Computed values

TASK on r2SCAN geometries predicts that substitutionally Nb-doped MgZnO2 (Pmc21), Nb_Mg on 3.12% of the Mg sites, 6.6×10²⁰ cm⁻³ (chemically ordered alloy, periodic neutral impurities, r2SCAN lattice of the undoped host, spin-orbit coupling neglected) (remark: not checked against measurements) has a relative band velocity at E_F (doped/undoped, with the dopant-array band-folding correction) of 0.99, a fraction of spectral weight remaining in the unfolded band at the Fermi surface (FS) of 97 %, a Nb character of the band at the Fermi surface of 1.7 % and a fraction of the band on the replaced host atom prior to doping, at the Fermi surface of 0.3 %. LAK on r2SCAN geometries predicts that β-phase Ga2O3 (C2/m) doped on O sites to S/(S + O) = 1.11 at.% (6.3×10²⁰ S atoms/cm³) (periodic neutral dopants, site beside 3 Ga (1 of them tetrahedral), r2SCAN lattice of the undoped material, SOC not included) (remark: not checked against measurements) has a ratio of doped to pristine conduction band velocity where E_F would lie with one electron per dopant, corrected for the array's zone folding of 1, a spectral weight retained by the unfolded CB at the energy that one electron per dopant would fill it to of 98 %, a sulfur admixture in the conduction band at the level reached if each dopant gave one electron of 0.8 % and a host CB weight on the substitution site before doping (at E_F for one electron per dopant) of 0.5 %. TASK on r2SCAN geometries predicts that InAlP2:Cd (P-4m2, [Cd] = 3.4×10²⁰ cm⁻³, 3.12% of Al sites) (chemically ordered alloy, periodic neutral impurities, r2SCAN lattice of the undoped host, spin-orbit coupling neglected) (remark: not checked against measurements) has a relative band velocity at E_F (doped/undoped, with the dopant-array band-folding correction) of 0.94, a fraction of spectral weight remaining in the unfolded band at the Fermi surface (FS) of 74 %, a Cd character of the band at the Fermi surface of 3.4 % and a fraction of the band on the replaced host atom prior to doping, at the Fermi surface of 0.2 %. DFT (r2SCAN) gives the P42/mnm phase of SnO2 in which bromine substitutes for 1.04% of the oxygen atoms (5.7×10²⁰ dopants per cm³) (neutral dopant superlattice, r2SCAN cell parameters of the undoped host, mm2 (C_2v) symmetry at the dopant, SOC excluded) (remark: not checked against measurements; another form is close in energy, and other methods may prefer it) a relative band velocity at E_F (doped/undoped, with the dopant-array band-folding correction) of 0.99, a fraction of spectral weight remaining in the unfolded band at the Fermi surface (FS) of 97 %, a Br character of the band at the Fermi surface of 0.7 % and a fraction of the band on the replaced host atom prior to doping, at the Fermi surface of 0.5 %. LAK on r2SCAN geometries predicts that Hf-substituted anatase TiO2 (I41/amd) ([Hf] = 1.8×10²¹ cm⁻³, 6.25% of Ti sites) (periodically doped with neutral impurities, r2SCAN cell parameters from before doping, excluding SOC) (remark: not checked against measurements) has a ratio of doped to pristine conduction band velocity where E_F would lie with one electron per dopant, corrected for the array's zone folding of 1.02, a spectral weight retained by the unfolded CB at the energy that one electron per dopant would fill it to of 92 %, a hafnium admixture in the conduction band at the level reached if each dopant gave one electron of 0.4 % and a host CB weight on the substitution site before doping (at E_F for one electron per dopant) of 6.0 %. DFT (r2SCAN) predicts that cubic ZnS (F-43m) doped with Cl on 6.25% of the S sites (1.6×10²¹ cm⁻³) (periodically doped with neutral impurities, r2SCAN cell parameters from before doping, excluding SOC) (remark: not checked against measurements) has a relative band velocity at E_F (doped/undoped, with the dopant-array band-folding correction) of 1.01, a fraction of spectral weight remaining in the unfolded band at the Fermi surface (FS) of 78 %, a Cl character of the band at the Fermi surface of 5.4 % and a fraction of the band on the replaced host atom prior to doping, at the Fermi surface of 3.3 %. TASK on r2SCAN geometries predicts that β-phase Ga2O3 (C2/m) doped on O sites to Se/(Se + O) = 1.11 at.% (6.3×10²⁰ Se atoms/cm³) (periodic neutral dopants, site beside 3 Ga (1 of them tetrahedral), r2SCAN lattice of the undoped material, SOC not included) (remark: not checked against measurements) has a ratio of doped to pristine conduction band velocity where E_F would lie with one electron per dopant, corrected for the array's zone folding of 1.01, a spectral weight retained by the unfolded CB at the energy that one electron per dopant would fill it to of 98 %, a selenium admixture in the conduction band at the level reached if each dopant gave one electron of 0.8 % and a host CB weight on the substitution site before doping (at E_F for one electron per dopant) of 0.5 %. HSE06 on r2SCAN geometries gives Fd-3m diamond containing 1.4×10²¹ cm⁻³ of substitutional Si (0.781% of all C sites) (periodically doped with neutral impurities, r2SCAN cell parameters from before doping, excluding SOC) (remark: not checked against measurements) a ratio of doped to pristine conduction band velocity where E_F would lie with one electron per dopant, corrected for the array's zone folding of 0.99, a spectral weight retained by the unfolded CB at the energy that one electron per dopant would fill it to of 81 %, a silicon admixture in the conduction band at the level reached if each dopant gave one electron of 2.8 % and a host CB weight on the substitution site before doping (at E_F for one electron per dopant) of 0.8 %. LAK on r2SCAN geometries gives the F-43m BP host with sulfur incorporated at 1.56% of the phosphorus lattice positions (6.7×10²⁰ cm⁻³) (periodically doped with neutral impurities, r2SCAN cell parameters from before doping, excluding SOC) (remark: not checked against measurements) a relative band velocity at E_F (doped/undoped, with the dopant-array band-folding correction) of 0.97, a fraction of spectral weight remaining in the unfolded band at the Fermi surface (FS) of 93 %, a S character of the band at the Fermi surface of 3.7 % and a fraction of the band on the replaced host atom prior to doping, at the Fermi surface of 1.0 %. HSE06 on r2SCAN geometries predicts that Zn2SnO4 (P4122) with 25% of the Sn sites occupied by Hf (3.1×10²¹ cm⁻³) (periodically doped with neutral impurities, r2SCAN cell parameters from before doping, excluding SOC) (remark: not checked against measurements) has a ratio of doped to pristine conduction band velocity where E_F would lie with one electron per dopant, corrected for the array's zone folding of 1.02, a spectral weight retained by the unfolded CB at the energy that one electron per dopant would fill it to of 90 %, a hafnium admixture in the conduction band at the level reached if each dopant gave one electron of 1.7 % and a host CB weight on the substitution site before doping (at E_F for one electron per dopant) of 6.1 %. DFT (r2SCAN) gives F-43m GaAs with [Ca_Ga] = 1.4×10²¹ cm⁻³ (6.25% of Ga sites) (periodically doped with neutral impurities, r2SCAN cell parameters from before doping, excluding SOC) (remark: not checked against measurements; the mass is rough, as the band is strongly mixed) a relative band velocity at E_F (doped/undoped, with the dopant-array band-folding correction) of 0.62. TASK on r2SCAN geometries predicts that the F-43m InSb host with silicon incorporated at 6.25% of the antimony lattice positions (9.0×10²⁰ cm⁻³) (ordered neutral dopants, r2SCAN+rVV10 lattice parameters of the pristine host, spin-orbit coupling neglected) (remark: not checked against measurements) has a relative band velocity at E_F (doped/undoped, with the dopant-array band-folding correction) of 1, a fraction of spectral weight remaining in the unfolded band at the Fermi surface (FS) of 97 %, a Si character of the band at the Fermi surface of 3.4 % and a fraction of the band on the replaced host atom prior to doping, at the Fermi surface of 4.9 %. DFT (r2SCAN) gives the P42/mnm phase of SnO2 in which lead substitutes for 2.08% of the tin atoms (5.7×10²⁰ dopants per cm³) (periodically doped with neutral impurities, r2SCAN cell parameters from before doping, excluding SOC) (remark: not checked against measurements) a ratio of doped to pristine conduction band velocity where E_F would lie with one electron per dopant, corrected for the array's zone folding of 0.96, a spectral weight retained by the unfolded CB at the energy that one electron per dopant would fill it to of 90 %, a lead admixture in the conduction band at the level reached if each dopant gave one electron of 8.0 % and a host CB weight on the substitution site before doping (at E_F for one electron per dopant) of 1.1 %. DFT (r2SCAN) predicts that the F-43m GaSb host with germanium incorporated at 3.12% of the antimony lattice positions (5.5×10²⁰ cm⁻³) (ordered neutral dopants, r2SCAN+rVV10 lattice parameters of the pristine host, spin-orbit coupling neglected) (remark: not checked against measurements) has a relative band velocity at E_F (doped/undoped, with the dopant-array band-folding correction) of 1, a fraction of spectral weight remaining in the unfolded band at the Fermi surface (FS) of 99 %, a Ge character of the band at the Fermi surface of 2.3 % and a fraction of the band on the replaced host atom prior to doping, at the Fermi surface of 2.4 %. TASK on r2SCAN geometries gives InAlP2:S (space group P-4m2) with S substituting 6.25% of P, [S_P] = 1.4×10²¹ cm⁻³ (chemically ordered alloy, periodic neutral impurities, r2SCAN lattice of the undoped host, spin-orbit coupling neglected) (remark: not checked against measurements) a relative band velocity at E_F (doped/undoped, with the dopant-array band-folding correction) of 0.98, a fraction of spectral weight remaining in the unfolded band at the Fermi surface (FS) of 91 %, a S character of the band at the Fermi surface of 4.4 % and a fraction of the band on the replaced host atom prior to doping, at the Fermi surface of 2.4 %. HSE06 on r2SCAN geometries gives Sb-substituted GaN (P63mc, N-site dopant fraction 2.78%, dopant concentration 1.2×10²¹ cm⁻³) (periodically doped with neutral impurities, r2SCAN cell parameters from before doping, excluding SOC) (remark: not checked against measurements) a ratio of doped to pristine conduction band velocity where E_F would lie with one electron per dopant, corrected for the array's zone folding of 0.98, a spectral weight retained by the unfolded CB at the energy that one electron per dopant would fill it to of 88 %, an antimony admixture in the conduction band at the level reached if each dopant gave one electron of 0.9 % and a host CB weight on the substitution site before doping (at E_F for one electron per dopant) of 1.8 %.